First-principles data

Formula & Space group & Theory & Undoped conductivity over relaxation time (600 K) [×10¹⁸ per Ω m s] \\
\hline
GaAl$_{4}$Sb$_{5}$ & No. 44 & HSE06 + spin-orbit coupling & 1.1e-05 \\